crystal	space group	case	theory	remark	result
Sc5Pt4Li	P4/mmm	-2.4% biaxial strain in the (001) plane, other dimensions held	DFT-PBEsol	doubtful	energy relative to the unstrained structure 19.34 meV per atom
thortveitite-type In2Si2O7	-	-4.5% biaxial strain in the (010) plane	DFT-PBEsol	-	energy relative to the unstrained structure 37.47 meV per atom; mean in-plane stress σ_∥ (positive = tensile) -10.65 GPa
Sb4TeSe3Cl4	P3m1	-2.4% biaxial strain in the (0001) plane	MACE-MPA-0+D3(BJ) (machine-learned potential)	-	energy relative to the unstrained structure 6.557 meV per atom; mean in-plane stress σ_∥ (positive = tensile) -1.481 GPa
NaCl-type BaO	-	+3% shear strain between [001] and [110]	DFT (r2SCAN)	-	energy relative to the unstrained structure 2.073 meV per atom; stress in shear 1.035 GPa
Fe4CoGa5	P4/mmm	+2% biaxial strain in the (001) plane, other dimensions held	SevenNet-l3i5 (machine-learned potential)	-	energy relative to the unstrained structure 7.697 meV per atom; mean in-plane stress σ_∥ (positive = tensile) 4.706 GPa
Cu2ZnGeS4	Ama2, No. 40	+0.75% biaxial strain in the (100) plane	PET-OMat-S (machine-learned potential)	-	energy relative to the unstrained structure 0.490 meV per atom; mean in-plane stress σ_∥ (positive = tensile) 0.547 GPa
spinel TiS2	-	-0.8% uniaxial strain along [001]	DFT (r2SCAN)	-	energy relative to the unstrained structure 0.314 meV per atom; axial stress under uniaxial loading (tensile positive) -0.512 GPa
In2AlSe4	I-4	+1.5% biaxial strain in the (001) plane	PET-OMat-S (machine-learned potential)	-	energy relative to the unstrained structure 1.192 meV per atom; mean in-plane stress σ_∥ (positive = tensile) 0.392 GPa
La8P3NS3	R-3m, No. 166	+2% biaxial strain in the (10-10) plane, other dimensions held	PET-OMat-S (machine-learned potential)	-	energy relative to the unstrained structure 10.94 meV per atom; mean in-plane stress σ_∥ (positive = tensile) 3.011 GPa
Pt3AuPd2Cu6	I4mm, No. 107	-1.5% biaxial strain in the (100) plane	DFT-PBEsol	-	energy relative to the unstrained structure 4.783 meV per atom; mean in-plane stress σ_∥ (positive = tensile) -3.803 GPa
NiPd2Sn4	Cm, No. 8	-1.5% biaxial strain in the (010) plane	MACE-MPA-0 (machine-learned potential)	-	energy relative to the unstrained structure 3.211 meV per atom; mean in-plane stress σ_∥ (positive = tensile) -1.754 GPa
Cd4Pd2GaAl	P-6m2, No. 187	-2.4% biaxial strain in the (0001) plane	DFT (r2SCAN)	doubtful	energy relative to the unstrained structure 14.87 meV per atom
ordered Ti0.5Zr0.5O2	C2/m, No. 12	-1.5% uniaxial strain along [001]	PET-OMat-S (machine-learned potential)	-	energy relative to the unstrained structure 1.465 meV per atom; axial stress under uniaxial loading (tensile positive) -2.330 GPa
Sn5SSe3Te	I4mm, No. 107	-2% uniaxial strain along [001]	PET-OMAD-S (machine-learned potential)	-	energy relative to the unstrained structure 3.021 meV per atom; axial stress under uniaxial loading (tensile positive) -1.887 GPa
CaZrSeO6	P312, No. 149	+1.6% biaxial strain in the (11-20) plane, other dimensions held	PET-OMAD-S+D3(BJ) (machine-learned potential)	-	energy relative to the unstrained structure 4.471 meV per atom; mean in-plane stress σ_∥ (positive = tensile) 3.430 GPa
AgCu2BiF8	I-4, No. 82	-3.6% uniaxial strain along [110], other dimensions held	DFT (r2SCAN)	-	energy relative to the unstrained structure 10.78 meV per atom; axial stress under uniaxial loading (tensile positive) -6.529 GPa
stibnite Sb2S3	Pnma, No. 62	-0.75% biaxial strain in the (100) plane	MACE-MPA-0+D3(BJ) (machine-learned potential)	-	energy relative to the unstrained structure 0.687 meV per atom; mean in-plane stress σ_∥ (positive = tensile) -0.625 GPa
Pb4STe3	P4/mmm	+2% uniaxial strain along [001], other dimensions held	DFT-PBEsol	-	energy relative to the unstrained structure 4.660 meV per atom; axial stress under uniaxial loading (tensile positive) 2.279 GPa
scheelite SrWO4	I41/a, No. 88	+3% uniaxial strain along [110]	DFT (r2SCAN)	-	energy relative to the unstrained structure 3.746 meV per atom; axial stress under uniaxial loading (tensile positive) 2.720 GPa
Pt7Cu	Fm-3m, No. 225	+1% biaxial strain in the (001) plane	GFN1-xTB (tight binding)	-	energy relative to the unstrained structure 1.537 meV per atom; mean in-plane stress σ_∥ (positive = tensile) 1.114 GPa
LaTeSe2O	P4/nmm, No. 129	+1.5% biaxial strain in the (001) plane	MACE-MPA-0 (machine-learned potential)	-	energy relative to the unstrained structure 4.652 meV per atom; mean in-plane stress σ_∥ (positive = tensile) 2.028 GPa
Ca4HfPtO8	P2/m, No. 10	-1.5% biaxial strain in the (010) plane	PET-OMAD-S (machine-learned potential)	-	energy relative to the unstrained structure 4.744 meV per atom; mean in-plane stress σ_∥ (positive = tensile) -4.074 GPa
PbHg3SSe3	P3m1, No. 156	-4.5% biaxial strain in the (0001) plane, other dimensions held	vdW-DF	-	energy relative to the unstrained structure 38.47 meV per atom; mean in-plane stress σ_∥ (positive = tensile) -4.365 GPa
C10H10F6ClN2P	C2/m	+4.5% shear strain between [100] and [010]	PET-OMAD-S+D3(BJ) (machine-learned potential)	-	energy relative to the unstrained structure -0.005 meV per atom; stress in shear 0.022 GPa
GeSiO4	C2221	+0.5% biaxial strain in the (010) plane	DFT-PBEsol	-	energy relative to the unstrained structure -0.074 meV per atom; mean in-plane stress σ_∥ (positive = tensile) 0.211 GPa
Ta4Co7Ag	R-3m	-3% uniaxial strain along [1-100]	EAM (force field)	-	energy relative to the unstrained structure 6.895 meV per atom; axial stress under uniaxial loading (tensile positive) -5.380 GPa
ordered GaP0.5As0.5	Cm, No. 8	+1% biaxial strain in the (010) plane	PET-OMat-S (machine-learned potential)	-	energy relative to the unstrained structure 1.986 meV per atom; mean in-plane stress σ_∥ (positive = tensile) 1.431 GPa
ordered TiSi0.5Ge0.5	C2/m, No. 12	+0.5% biaxial strain in the (100) plane	PET-OMat-S (machine-learned potential)	-	energy relative to the unstrained structure 0.347 meV per atom; mean in-plane stress σ_∥ (positive = tensile) 0.649 GPa
InGaZnO4	R3m, No. 160	+4.5% shear strain between [11-20] and [1-100]	DFT-PBEsol	-	energy relative to the unstrained structure 4.084 meV per atom; stress in shear 2.508 GPa
ordered GeSe0.25Te0.75	Cm, No. 8	+5.4% shear strain between [010] and [001]	DFT (r2SCAN)	-	energy relative to the unstrained structure 11.27 meV per atom; stress in shear 2.463 GPa
TiPt2Al	P4/mmm, No. 123	-2% biaxial strain in the (001) plane	EAM (force field)	doubtful: it relaxed to a cell whose proportions differ from the given one's by over 8%	energy relative to the unstrained structure 6.266 meV per atom; mean in-plane stress σ_∥ (positive = tensile) -3.249 GPa
Na4CdAs2	R-3m, No. 166	-1.2% biaxial strain in the (0001) plane	SevenNet-0 (machine-learned potential)	-	energy relative to the unstrained structure 0.873 meV per atom; mean in-plane stress σ_∥ (positive = tensile) -0.405 GPa